Simulation summary

Compound & Symmetry & System & Theory & Theoretical E$_{g}$ [eV] \\
\hline
BaSiTe3 & P-1 & - & PBEsol+D3(BJ) & 1.08 \\
MgAgSn & I4/mmm & (110) surface, 4.5 Å film & r2SCAN meta-GGA & 0.00 \\